First-principles data

Task: estimate the PBEsol0 result for Ge4SSeTe2 (space group Pm).
Answer: computed band gap 1.26 eV

Q: What does PET-OMat-S+D3(BJ) (machine-learned potential) give for CdMgTe2 (space group I-42d) (uniaxial strain ε = +2% along [001])?
A: The volume is 33.9 Å³/atom.

Q: What does GGA-PBE give for CaNa2OF2 (space group P4/mmm)?
A: The volume is 17.0 Å³/atom.

Q: What does PET-OMat-S (machine-learned potential) give for V2TiHfO8 (space group Cm) (-1.2% equibiaxial strain in (010))?
A: The energy relative to the unstrained cell is 3.511 meV/atom and the mean in-plane stress, positive in tension is -3.992 GPa.